Fe2CoPd (space group P4/mmm), (110) surface, 7.8 Å film | PBE | WF 4.63 eV
CoMnNiPd(110) slab (space group Pmm2, No. 25), 4.2 Å thick layer | r²SCAN | WF 4.68 eV
PbPt(10-10) slab (space group P63/mmc, No. 194), 11.2 Å thick layer | PBE | WF 4.03 eV
MoNW(100) slab (space group I-4m2, No. 119), 6.3 Å thick layer | r²SCAN | WF 3.99 eV